DFT results

formula; space group; system; functional; result
RbSnP (rubidium tin phosphide); P6_3mc, hexagonal; start: r²SCAN; GW (G0W0 from r2SCAN); theoretical E_gap 1.4 eV
Sc2Zr5O13 (scandium zirconium oxide); R3, rhombohedral; -; r2SCAN meta-GGA; B0 211 GPa
YSiTe3; P-1, triclinic; -; HSE06 hybrid DFT; theoretical E_gap 1.9 eV
Sc3HfSiO4(AsO4)3; P-4m2; -; r2SCAN meta-GGA; mean atomic volume 11 Å³ per atom
Y2Sc2O (yttrium scandium oxide); P4/mmm, tetragonal; -; r2SCAN+rVV10; heat of formation -1.2 eV per atom
Mo3ReSi8 (molybdenum rhenium silicide); P4/mmm, tetragonal; hydrogen interstitial (H_i); r2SCAN meta-GGA; "single-atom hydrogen binding energy in the host -1.78 eV; relaxation volume Ω_rel of an interstitial hydrogen atom 3.8 Å3; net cell magnetic moment change ΔM for one added H atom 0.00 μB"
Ti20PtCu16P24Te8; P-3m1, trigonal; (0001) surface plane; r2SCAN meta-GGA; E_vac − EF 4.8 eV
Fe3Co14Ni6B6 (iron cobalt nickel boride); R-3m, rhombohedral; (0001) surface plane; BEEF-vdW, on RPBE's structures; "H adsorption energy (BEEF-vdW) -0.49 eV; BEEF-vdW adsorption energy of OH -0.43 eV; BEEF-vdW adsorption energy difference E_ads(H) − E_ads(OH) -0.05 eV"